* NaLiSc2Te4 in I-4, No. 82: r2SCAN lowest ω_opt(Γ) (< 0 if imaginary) 40.55 cm-1